Simulation summary

a (010)-oriented Al4GaP3As2 surface [#8] (5.9 Å film) was studied in DFT-HSE06, where its mean distance to the nearest neighbour equals 2.359 Å, its distance between the film's outermost nuclei equals 4.501 Å and its shortest distance between two atoms equals 2.318 Å.